Computed values

According to r²SCAN+rVV10, C₁₂H₈CdN₄O₂ (space group P2₁/c) has an electron effective mass m* of 6.00 mₑ.

According to r²SCAN+rVV10, C₃H₅N₂NaO₄S (space group P2₁/c) has an electron effective mass m* of 10.00 mₑ.